DFT results

At the ωB97M-V//r2SCAN+rVV10 level, the reaction W(CO)6 → W(CO)5* + CO at a full inhibitor layer of (dimethylamino)trimethylsilane (bound by SiMe3(NMe2) + H* → SiC3H9* + C2H7N; 2.7 per nm²), less one molecule per cell, on amorphous Al₂O₃ surface bearing 7.2 OH groups per nm² (1.11 nm² supercell) (remark: not checked against measurements; one patch of a glass that a learned potential made; the slab has a lower form) shows a ΔE‡ relative to the separated reactants of 0.72 eV, an energy barrier with respect to the adsorbed state of 1.48 eV, a shift of the transition-state energy by the inhibitor, inhibited less uninhibited surface, each at its best site of 0.14 eV, an E(adsorbed products) − E(separated reactants) of -0.32 eV and an overall reaction energy, separated reactants to separated products of -0.05 eV.

According to r2SCAN+rVV10, the reaction O-H* + HfCp2Me2 → O-Hf(C5H5)2Me* + CH4 (HfCp2Me2 = bis(cyclopentadienyl)dimethylhafnium) at a full inhibitor layer of acetylacetone (enol) (bound by Hacac + OH* → C5H7O2* + H2O; 3.3 per nm²) on amorphous HfO₂ surface bearing 6.7 OH groups per nm² (1.19 nm² supercell) (remark: not checked against measurements; a surface atom is drawn up, over an unknown barrier; an unconfirmed saddle; one patch of a glass that a learned potential made) has a ΔE‡ relative to the separated reactants of 1.79 eV, an energy barrier with respect to the adsorbed state of 2.42 eV and a shift of the transition-state energy by the inhibitor, inhibited less uninhibited surface, each at its best site of 2.22 eV.

At the r2SCAN on r2SCAN+rVV10 geometries level, the reaction Si-O + H2O → Si-OH + H-O of one molecule with one Si-O bond in organosilicate glass (SiCOH) with two methyl groups to three Si (modelled as Si27C18O45H54) (mean over 3 typical bonds) (remark: barely checked against measurements; the glass is a bond-switching model; probably about 0.2 eV too low, to judge by coupled cluster on molecules) shows a transition-state energy relative to the gas-phase molecule and pristine glass of 1.56 eV and a transition-state energy above the molecule's lowest state beside the bond of 1.84 eV.

According to rev-vdW-DF2//r2SCAN+rVV10, the reaction [C8H20NSi]* + HfCl4 → Cl* + [C8H20NSi]HfCl3* at a full inhibitor layer of butyl(dimethylamino)dimethylsilane (bound by SiMe2(nBu)(NMe2) → SiC8H20N* + ½ H2; 2.0 per nm²) on bare W(110) (1.48 nm² cell) (remark: not checked against measurements; from a constrained structure, not a true saddle) has a ΔE‡ relative to the separated reactants of 0.81 eV and an energy barrier with respect to the adsorbed state of 1.17 eV.

According to r2SCAN+rVV10, the reaction HfCp2Cl2 → C10H9Cl2Hf* + H* (by C-H scission; HfCp2Cl2 = dichlorobis(cyclopentadienyl)hafnium) at a full inhibitor layer of bis(dimethylamino)dimethylsilane (bound by SiMe2(NMe2)2 → SiC6H17N2* + ½ H2; 1.9 per nm²) on bare Ru(0001) (1.57 nm² cell) (remark: not checked against measurements; an unconfirmed saddle; the inhibitors move aside, over an unknown barrier) has a ΔE‡ relative to the separated reactants of 0.75 eV, an energy barrier with respect to the adsorbed state of 1.41 eV and a shift of the transition-state energy by the inhibitor, inhibited less uninhibited surface, each at its best site of 2.85 eV.

At the HSE06-D3(BJ)//r2SCAN+rVV10 level, the reaction Ru(chd)(CO)3 → RuC9H8O3(NH2)* (in which the surface's Si-N bond parts, with what it took from the surface in brackets; Ru(chd)(CO)3 = tricarbonyl(1,3-cyclohexadiene)ruthenium) at a full inhibitor layer of acetic acid (bound by AcOH + NH2* → C2H3O2* + NH3; 4.3 per nm²), less one molecule per cell, on a-Si₃N₄ with 4.3 NH₂/nm² and 4.3 NH/nm² (1.16 nm² supercell) (remark: not checked against measurements; its edge-sharing tetrahedra may be unusually reactive; one patch of a glass that a learned potential made; the slab has a lower form) shows a ΔE‡ relative to the separated reactants of 0.57 eV, an energy barrier with respect to the adsorbed state of 1.32 eV, a shift of the transition-state energy by the inhibitor, inhibited less uninhibited surface, each at its best site of -0.23 eV and an E(adsorbed products) − E(separated reactants) of -0.92 eV.

At the rev-vdW-DF2//r2SCAN+rVV10 level, the reaction O-[C5H13O2Si]* + MoO2Cl2 → O-MoOCl2(O[C5H13O2Si])* at a full inhibitor layer of trimethoxy(propyl)silane (bound by Si(nPr)(OMe)3 + H* → SiC5H13O2* + CH4O; 2.8 per nm²) on amorphous SiO2 with 4.1 OH per nm² (1.45 nm² cell) (remark: not checked against measurements; one patch of a glass that a learned potential made; the slab has a lower form) shows a ΔE‡ relative to the separated reactants of 0.94 eV, an energy barrier with respect to the adsorbed state of 1.27 eV and an E(adsorbed products) − E(separated reactants) of -0.12 eV.

According to rev-vdW-DF2//r2SCAN+rVV10, the reaction Mo(cht)(CO)3 → Mo(cht)(CO)2* + CO* (Mo(cht)(CO)3 = tricarbonyl(cycloheptatriene)molybdenum) on bare TiN(100) surface (1.16 nm² supercell) (remark: r2SCAN+rVV10 missed its lab check on barriers) has a ΔE‡ relative to the separated reactants of -0.58 eV.